DFT results

| formula | symmetry | case | functional | remark | result |
|---|---|---|---|---|---|
| interstitial Cr in amorphous InGaZnO4 | - | charge state +3, EF at midgap, averaged over the lowest-energy site of each cell | PBEsol on r2SCAN geometries | not checked against measurements; a learned potential made the glass; an electronic state is unsure | solution energy relative to bulk Cr -3.47 eV; solution energy relative to a free chromium atom -8.21 eV |
| amorphous indium-zinc oxide (2:1 In:Zn) | - | O atom (bonded to 2 In and 2 Zn; 3.59 Å from the defect) at interstitial H (charge +1; as a hydroxyl; nearest metals Zn at 2.4 Å, In at 2.6 Å, In at 2.8 Å, In at 2.8 Å and In at 3.4 Å) | r2SCAN | not checked against measurements; a learned potential made the glass; includes a lasting rearrangement of the glass; without the cell's charged background, about 0.2 eV higher per unit of positive charge; with the core hole its sign may differ | initial-state O 1s core-level shift (CLS) from the mean O binding energy in the defect-free film -0.43 eV; initial-state O 1s core-level binding energy shift relative to the same atom in the defect-free structure -0.34 eV |
| Bi_2 adsorbed on the (2×1) O/Mo(110) surface with 0.50 ML O in triply coordinated sites | - | lowest-energy structure lying parallel to the surface | r2SCAN+rVV10 | - | shortest Bi-Bi distance in the cluster 3.03 Å; min. distance to a surface molybdenum atom 2.84 Å; cluster charge by Bader (QTAIM) partitioning 0.16 e; sum of the Hirshfeld spin moments of the cluster atoms 0.0 Bohr magnetons; cluster adhesion energy referenced to the unrelaxed gas-phase cluster in its supported shape (positive means bound) 3.91 eV |
| Mg-doped SiGe (F-43m, 3.7×10²⁰ cm⁻³, 1.56% of Ge sites substituted) | - | atomically ordered alloy, neutral dopants on a regular lattice, r2SCAN cell of the dopant-free crystal, SOC off | LAK on r2SCAN geometries | not checked against measurements; its carriers are neither clearly free nor bound | host-core-aligned shift of the conduction band minimum (CBM) with doping 0.034 eV; unfolded spectral weight of the conduction band minimum 98 %; projection of the CBM state onto Mg 0.2 %; CBM spin splitting (minority − majority) 0.009 eV |
| β-Si3N4 | - | platinum replacing silicon, relaxed off-site Pt configuration, -4 charge state | PBEsol (partly with r2SCAN force constants) + T-matrix | not checked against measurements; the defect's scattering is probably a little low; a charged defect's resonance can depend on the cell's size; this method makes the pure crystal's conductivity far too high | lowest frequency of resonant phonon scattering, identified from phase shifts, sharp or broad 2.3 THz |
| V_O–F pair near the monoclinic HfO2(001)/amorphous SiO2 heterointerface | - | 0.8 Å from interface 2 in m-HfO2 | r2SCAN | one site in one model; includes a wider rearrangement of the stack; the same calculation in HSE06 missed its lab check | (0/-1) charge transition level above the VBM of monoclinic HfO2 4.48 eV |
| reaction CH3C(CH)O* + O* → CH3C(C)O* + OH* on the Pt(111) surface | - | - | optB88-vdW//rev-vdW-DF2 | not checked against measurements | ΔE_rxn (species adsorbed separately) -0.10 eV |
| amorphous gallium-zinc oxide (5:1 Ga:Zn) | - | H atom (neighbours Ga at 1.74 Å (which has 4 O), Zn at 1.74 Å (3 O); nearest O at 2.52 and 2.54 Å) at an O vacancy holding one H (charge 0; as H on metal; the missing O was bonded to 2 Ga and 2 Zn; nearest metals Zn at 1.8 Å, Ga at 1.9 Å, Ga at 2.0 Å, Zn at 2.2 Å and Ga at 3.3 Å) | HSE06 on r2SCAN geometries | not checked against measurements; a learned potential made the glass; it may ionize in a larger cell; this form is never the stable one in HSE06 | isotropic part of the ¹H hyperfine tensor 100 MHz; principal value of A(¹H) with the smallest magnitude 93.0 MHz; ¹H hyperfine interaction along the principal axis of second-strongest coupling 97.0 MHz; ¹H HFCC (largest-magnitude principal component) 111 MHz |
| amorphous phase of In-Ga-Zn-O with 3:1:1 cation stoichiometry | - | metal with a share of the trapped electrons at an O vacancy (charge 0) | HSE06 ΔSCF on r2SCAN geometries | not checked against measurements; a learned potential made the glass; some sites may ionize in a larger cell; some sites include a lasting rearrangement of the glass | Ga 2p XPS binding-energy shift from the element's average in the defect-free film (mean over 11 Ga-occupied sites) -0.26 eV; minimum Ga 2p core-level binding-energy shift over 11 Ga sites (relative to the Ga mean in the defect-free film) -0.72 eV; Ga 2p core-level binding energy shift relative to the Ga average in the defect-free film (maximum over 11 sites where the atom is Ga) 0.39 eV; 1σ scatter in ΔEB(Ga 2p) over 11 sites where the atom is Ga 0.36 eV; Ga 2p core-level shift (CLS) averaged over the 7 sites with 3 O as bonded neighbours and referenced to the mean Ga binding energy in the defect-free film -0.40 eV; Ga 2p core-level shift (CLS) averaged over the 4 sites with 4 O as bonded neighbours and referenced to the mean Ga binding energy in the defect-free film -0.01 eV |
| gas-phase dissociative ionization e⁻ + SiH2(NMe2)2 → SiH2(NMe2) + NMe2⁺ (rearranged) + 2 e⁻ | - | - | PBE0-D3(BJ)//ωB97X-D3(BJ) | not checked against measurements | thermodynamic threshold (T = 0 K) 9.63 eV |
| bare tetragonal SrTiO3(001), SrO-ended | - | ordered monolayer of the phosphonic acid C12H27O3P (R-PO(OH)2 → RPO3H* + H*, R = dodecyl, H* on a surface anion), 2.2 molecules per nm², 2 per cell | optB88-vdW on rev-vdW-DF2 geometries | this kind of calculation missed its lab check; such changes were mostly too negative; protons moved, so the layer isn't quite the equation's product; includes a rearrangement of the surface | vacuum level shift ΔE_vac on coating, excluding band bending 1.92 eV |
| Ta2N | P-31m | dissolved Na, rich limits set by the pure elements or spontaneous vacancies, ignoring other compounds | r2SCAN | not checked against measurements | equilibrium activation energy for diffusion by the interstitial mechanism, relative to its most stable site (Ta-rich limit) 7.05 eV; equilibrium activation energy for diffusion by the interstitial mechanism, relative to its most stable site (N-rich limit) 8.60 eV |
| bare TiC(100) surface | - | ordered monolayer of the phosphonic acid C8H19O3P (R-PO(OH)2 → RPO3H* + ½ H2, R = octyl), coverage 3.06 molecules nm⁻², 2 per surface cell | rev-vdW-DF2 | this kind of calculation missed its lab check; such tilts were far too large | mean polar angle of the tail axes w.r.t. the surface normal 58 ° |
| wurtzite AlN with Zn on 8.33% of the cation sites and Ge on 8.33% of the cation sites | - | stress-free, one quasi-random Al40Zn4Ge4N48 cell | r2SCAN+rVV10 | - | mean u parameter 0.3805 |
| surface step RhF6* + Al* → RhF5* + AlF* on an Rh(111) slab carrying 11.9 preadsorbed Al atoms per nm² | - | A = 1.01 nm² | RPBE//rev-vdW-DF2 | it may split as it lands; the surface itself rearranges; the layer rearranges into a higher form than its reference, and a lower one may exist; the search may have missed a lower arrangement of the layer; the saddle is mainly another motion than the bond's breaking; further bonds break past the saddle | ΔE‡ from the separately adsorbed reactants 0.31 eV |
| cubic CaF2 | - | migration of the argon interstitial, path: the lowest for long-range travel, charge 0 | r2SCAN | not checked against measurements | Em 1.03 eV; migration volume (positive if pressure raises the barrier) 3.3 Å³; biaxial strain sensitivity of the activation energy for migration, (001) plane, tension positive, signed minimum over orientations -35 meV/%; maximum ∂Em/∂ε_biax over orientations, (001) plane, tensile strain positive -22 meV/%; min. dE_m/dε over orientations (uniaxial stress ∥ [110], tensile ε > 0) -61 meV/%; largest (most positive) strain coefficient of the migration energy among orientations, under uniaxial tension along [110] 49 meV/% |
| clean Au(111) surface after uptake of 20.6 O atoms/nm² | - | reaction O(g) → O(surface), cell area 0.87 nm² | RPBE//r2SCAN+rVV10 | r2SCAN+rVV10 missed its lab check; a rebuilt layer, which a real surface needn't reach | coverage-averaged reaction energy, 0 → this coverage -2.65 eV |
| SnSSe(Se-Sn-S)/SnSe2 on sliding AbC AcB → AbC BaC, SnSSe on top and its atoms listed from the bottom | - | stacking sequence read from the bottom up, capital letters denote anions, lattice-matched by strain | rev-vdW-DF2 | not checked against measurements; sensitive to the choice of valence shells | interlayer binding energy in AbC AcB stacking 18.74 meV Å⁻²; energy barrier for layer sliding, leaving AbC AcB stacking 27.09 meV per unit cell; sliding barrier per area out of AbC AcB stacking 2.170 meV Å⁻²; energy barrier for layer sliding, leaving AbC BaC stacking 19.68 meV per unit cell; peak interlayer shear stress out of AbC AcB stacking 469 MPa |
| N_O in amorphous In-Ga oxide (In:Ga = 1:5) | - | Fermi level at the CB minimum, reservoirs ½N2 and ½O2 | HSE06 (relaxed in HSE06) | a learned potential made the glass; not checked against measurements, and a related check on crystals missed | formation energy spread (1σ) over sites at charge +1 0.57 eV; formation energy spread (1σ) over sites at charge 0 0.22 eV; formation energy spread (1σ) over sites at charge -1 0.41 eV |
| monoclinic Ga2O3 | - | complex of lithium replacing gallium and the oxygen vacancy, charge -1, spin 1/2, on the O site with 3 Ga at a mean 1.91 Å and the Ga site with 6 O at a mean 2.00 Å, about C1 symmetry, nucleus: O with 3 Ga at 1.83 to 1.95 Å, 3.26 Å from the atom with the most spin | PBEsol on HSE06 geometries | this charge is never the stable one | isotropic ¹⁷O HFCC -13.0 MHz; uniaxial hyperfine constant b of the oxygen-17 nucleus (A∥ = a + 2b) -2.33 MHz; ¹⁷O quadrupole coupling constant 4.95 MHz; Voronoi spin population of the atom 0.026 electrons |
| cubic C | Fd-3m | complex of a sulfur substitutional and a silicon substitutional, charge -1, spin 1/2, about Cs symmetry, nucleus: S with 3 C at 1.72 to 1.97 Å and 1 Si at 1.93 Å, part of the defect, 1.97 Å from the atom with the most spin | DD-PBE0 on HSE06 geometries | the isotropic part lacks core polarization | isotropic component of the sulfur-33 hyperfine interaction 147 MHz; ³³S axial hyperfine coupling constant b (where A∥ = a + 2b) 23.5 MHz |
| baddeleyite (ZrO2) | - | complex of nitrogen replacing oxygen and titanium replacing zirconium, charge +2, spin 1/2, on the O site with 3 Zr at a mean 2.09 Å, about C1 symmetry, nucleus: Zr with 6 O at 2.05 to 2.27 Å and 1 N at 2.37 Å, 2.37 Å from the atom with the most spin | HSE06 | hardly checked against measurements for such a metal; the isotropic part is numerically unsure by about 3 MHz; the isotropic part lacks core polarization | A(⁹¹Zr) principal value (smallest in magnitude) 5.96 MHz; A(⁹¹Zr) principal value (middle in magnitude) 6.42 MHz; zirconium-91 principal hyperfine coupling (largest in magnitude) 7.31 MHz |
| amorphous phase of In-Ga-Zn-O with 2:1:2 cation stoichiometry | - | In atom (bonded to 6 O at 2.07 to 2.63 Å), sample 6, generated by quenching, no defect introduced | r2SCAN with semicore states | such values missed their lab check, which had only other elements; a learned potential made the glass | QCC C_Q for In-115 -121 MHz |
| a single W adatom on Al(111) with In in a quarter of its top layer | - | - | r2SCAN+rVV10 | this method missed its lab check on metal adatoms; functionals disagree on its spin; the added element's arrangement is assumed; one such structure, met by chance | E_ads relative to the isolated atom, incorporated or surface-restructured configuration -7.619 eV |
| restructured C54 TiSi2(001) with 11.5 F nm⁻² adsorbed on the initially bare surface | - | reaction 1/2 F2(g) → F(surface), cell area 1.57 nm² | RPBE//r2SCAN+rVV10 | not checked against measurements; a rebuilt layer, which a real surface needn't reach | coverage-averaged reaction energy, 0 → this coverage -3.84 eV; average reaction energy from 7.7 per nm² to this coverage -3.77 eV |
| Al1 N1 | - | complex of oxygen replacing nitrogen and zinc replacing aluminum, charge +1, spin 1/2, about Cs symmetry, nucleus: N with 4 Al at 1.88 to 1.90 Å, 2.96 Å from the atom with the most spin | r2SCAN on HSE06 geometries | in a test radical the isotropic part was over 25% off the all-electron value | isotropic ¹⁴N hfcc 2.96 MHz; nitrogen-14 anisotropic hyperfine parameter (A∥ − a)/2 2.60 MHz |
| hexagonal 4H-SiC(11-20), initially bare, with F adsorbed at 3.7 per nm² | - | cell area 1.07 nm² | r2SCAN+rVV10 | this method missed its lab check on level shifts | valence band maximum of the slab's upper half relative to vacuum -6.52 eV; conduction band edge of the slab's upper half on the absolute (vacuum) scale -5.43 eV |
| amorphous phase of In-Ga-Zn-O with 3:2:1 cation stoichiometry | - | O atom (bonded to 4 In; 2.55 Å from the defect) at interstitial H (charge -1; as a hydroxyl; nearest metals Ga at 2.5 Å, In at 2.7 Å, In at 2.9 Å, In at 2.9 Å and In at 3.0 Å) | r2SCAN | such values missed their lab check; a learned potential made the glass; it may ionize in a larger cell; metals trap two of the electrons, and in HSE06 such forms are almost never as stable as charge +1; includes a lasting rearrangement of the glass | C_Q(¹⁷O) -3.03 MHz; electric field gradient asymmetry parameter 0.18 |
| Ti2AlN | P63/mmc | (10-10) surface, MAX-phase structure, 15.5 Å slab, relaxed in the 1×1 cell, a corrugated cut whose sides interlock by 0.86 Å, with Al outermost on both sides, for the Al atom 2.45 Å below the outermost atom | r2SCAN | - | outward displacement from the ideal bulk position -0.08 Å; lateral displacement relative to the bulk-terminated position 0.00 Å; q_Bader -0.63 e; nearest Al–Ti separation 2.793 Å |
| CH3 adsorbate on Al-terminated RuAl(100) bearing 14.9 F atoms nm⁻² | - | A = 1.07 nm² | optB88-vdW//rev-vdW-DF2 | the same calculation in rev-vdW-DF2 missed its lab check on clean surfaces; the surface itself rearranges | E_ads (negative if bound) -0.95 eV; coverage-induced change in adsorption energy from the clean surface (positive if weaker) 1.44 eV |
| O on C's site with added H near the interface of nitrided SiO2 on the polar faces of 4H-SiC | - | 6.8 Å into 4H-SiC from interface 1, Si face (0001) of 4H-SiC against nitrided SiO2 | HISS | one site in one model; the passivant doesn't stay bonded at the defect; the same calculation in HSE06 missed its lab check | Fermi level above the 4H-SiC VBM at which charge states +3 and +1 have equal formation energy 0.59 eV; Fermi level above the 4H-SiC VBM at which charge states +1 and 0 have equal formation energy 3.23 eV; Fermi level above the 4H-SiC VBM at which charge states 0 and -1 have equal formation energy 3.48 eV |
| cuprite (Cu2O) | - | niobium replacing copper | r2SCAN | - | dNN(Nb–O) at q = 0 1.77 Å; Nb off-site displacement, q = 0 0.22 Å; dNN(Nb–O) at q = -1 1.77 Å; Nb off-site displacement, q = -1 0.26 Å; dNN(Nb–O) at q = -2 1.81 Å; Nb off-site displacement, q = -2 0.24 Å |